Crystal  Symmetry  Case  Theory  Remark  Result
HfO2  P42/nmc  Ni on Hf's site, in the growth that favours it most, with chemical potentials relative to the elements of -1.31 eV for Ni and -9.07 eV for Hf  r2SCAN with HSE06 band edges  not checked against measurements  formation energy with Fermi level at valence band top (charge +5) -5.11 eV; formation energy with Fermi level at valence band top (charge +4) -3.67 eV; formation energy with Fermi level at valence band top (charge +3) -1.66 eV; formation energy with Fermi level at valence band top (charge +2) -0.37 eV; formation energy with Fermi level at valence band top (charge +1) 1.38 eV; formation energy with Fermi level at valence band top (charge 0) 2.88 eV
GaN/Si3N4 heterostructure formed on the polar surfaces of GaN  -  Si dangling bond (backed by three N) (charge -1; 5.2 Å into the amorphous Si3N4 from the interface at the N face (000-1) of GaN; nearest its centre are Si at 0.0 Å, N at 1.8 Å and N at 1.8 Å) in a stack  PBEsol on HSE06 geometries  atoms' shifts narrowly missed their lab check; one small model of the interface  initial-state N 1s binding-energy shift caused by the defect (one atom 2.9 Å from the defect's centre) -0.66 eV; initial-state N 1s binding-energy shift caused by the defect (one atom 3.0 Å from the defect's centre) -0.45 eV; initial-state Si 2p binding-energy shift caused by the defect (mean over 2 atoms 3.1 Å from the defect's centre) -0.50 eV; initial-state N 1s binding-energy shift caused by the defect (one atom 3.2 Å from the defect's centre) -0.51 eV; initial-state Si 2p binding-energy shift caused by the defect (one atom 3.3 Å from the defect's centre) -0.78 eV; initial-state N 1s binding-energy shift caused by the defect (one atom 3.5 Å from the defect's centre) -0.41 eV
bare rutile TiO2(110)  -  ordered monolayer of the carboxylic acid C13H23F3O2 (R-COOH → RCOO* + H*, R = 12,12,12-trifluorododecyl, H* on a surface anion), packing density 3.92 molecules/nm², 3 per supercell  r2SCAN+rVV10 on rev-vdW-DF2 geometries  this kind of calculation missed its lab check; sensitive to the slab's thickness; such changes were mostly too negative; not every molecule is bonded to the surface; protons moved, so the layer isn't quite the equation's product  change in work function on coating (the step in the vacuum level, with no band bending) -0.66 eV
shorted metal-ferroelectric-metal structure of Pca2_1 HfO2(001) with Ti-terminated TiN(111) as top and bottom electrodes  -  8 cation planes thick, rock-salt TiN strained to fit the film, abrupt single-domain model, polarization counted from cubic fluorite, with 1 O removed for each outermost cation at its top interface  r2SCAN+rVV10  not checked against measurements; an energy is sensitive to spin  energy difference between the polarities (polarized up minus down) -0.11 J/m²
amorphous InGaZnO4 of low density (5.24 g/cm³)  -  O atom (bonded to 1 In, 1 Ga and 1 Zn; 3.87 Å from the defect) at interstitial H (charge -1; as a hydroxyl; nearest metals Zn at 2.5 Å, Zn at 2.6 Å, In at 2.8 Å, Ga at 2.9 Å and Zn at 3.1 Å)  HSE06 on r2SCAN geometries  such values missed their lab check; a learned potential made the glass; the structure isn't a minimum in HSE06; metals trap two of the electrons, and in HSE06 such forms are almost never as stable as charge +1  quadrupole coupling C_Q of ¹⁷O 4.22 MHz
bare (110)-oriented molybdenum surface  -  C atom (bonded to 2 H and 2 C; C-C 1.53 to 1.54 Å) of intact adsorbed BuPO3H2, 0.65 nm⁻² coverage  PBEsol ΔSCF on r2SCAN+rVV10 geometries  its lab check passed, but had no case like this  core-level C 1s binding energy (from the Fermi level, calibrated to one measured line) 285.77 eV
low quartz (O2Si)  -  zirconium-potassium pair (Zr_Si–K_i), charge 0, spin 1/2, about C1 symmetry, nucleus: Si with 4 O at 1.58 to 1.63 Å, 3.23 Å from the atom with the most spin  PBEsol on HSE06 geometries  this charge is never the stable one; the isotropic part lacks core polarization  isotropic ²⁹Si hyperfine coupling a -9.73 MHz; axial ²⁹Si hyperfine coupling b (A∥ = a + 2b) -0.53 MHz
the reaction HCOOH* → CHOH* + O* on Ru(0001) precovered with 1.9 (MeCp) per nm²  -  1.59 nm² cell  harmonic transition-state theory on rev-vdW-DF2  this method missed its lab check on clean surfaces' barriers; any barrier to entering the layer is left out  log10 of the reaction probability per collision from the gas (300 °C, if the layer doesn't block it) -3.7